Computed values

O2 adsorbed on Ru(0001) precovered with 2.9 tmm per nm² (1.02 nm² cell, tmm: trimethylenemethane) was studied in rev-vdW-DF2 (remark: an adsorbed state may be short-lived), where its net Bader charge on the adsorbate equals -0.99 e, its work function change on adsorption equals 0.33 eV and its highest harmonic wavenumber of the adsorbate equals 638 cm-1. BH3 adsorbed on Mo(110) precovered with 2.9 (CH3)3CN per nm² (1.75 nm² cell) was studied in rev-vdW-DF2, where its net Bader charge on the adsorbate equals -0.75 e, its work function change on adsorption equals 0.02 eV and its highest harmonic wavenumber of the adsorbate equals 2123 cm-1. adsorbed SiH2Cl2 on the silicon-terminated (111) surface of C54-phase TiSi2 already bearing 8.8 bromine adatoms per square nanometer (1.36 nm² surface supercell) was studied in rev-vdW-DF2 (remark: the surface itself rearranges; the layer rearranges into a lower form than its reference; the search may have missed a lower arrangement of the layer; may include a further rebuilding of the surface; the layer is metastable), where its net Bader charge on the adsorbate equals -0.01 e, its work function change on adsorption equals 0.27 eV and its highest harmonic wavenumber of the adsorbate equals 2217 cm-1. Within r²SCAN+rVV10, tricarbonyl(1,3-cyclohexadiene)ruthenium adsorbed on α-cristobalite SiO2(101) with 4.9 single silanols per nm² (molecularly adsorbed at 0.61 per nm²) is found to have a net Bader charge on the adsorbate of 0.04 e and a vacuum level shift on adsorption of 0.06 eV. HF adsorbed on Si(100)-(2×1), with one Cl on each dimer atom (coverage 0.85 per nm², intact) was studied in r²SCAN+rVV10, where its net Bader charge on the adsorbate equals -0.06 e and its vacuum level shift on adsorption equals -0.12 eV. NH2 adsorbed on Rh(111) precovered with 4.0 NH per nm² (1.01 nm² cell) was studied in rev-vdW-DF2, where its net Bader charge on the adsorbate equals -0.25 e, its work function change on adsorption equals -0.35 eV and its highest harmonic wavenumber of the adsorbate equals 3433 cm-1.